Computed values

La on Si's site with added H near the interface of nitrided SiO2 on the polar faces of 4H-SiC, interface 1 of nitrided SiO2 on Si-face 4H-SiC (0001), 2.9 Å into the 4H-SiC | TASK (remark: one site in one model; one charge is only metastable; a broken-symmetry spin state; not checked against measurements) | defect level (+2/+1) above E_V of 4H-SiC: -0.34 eV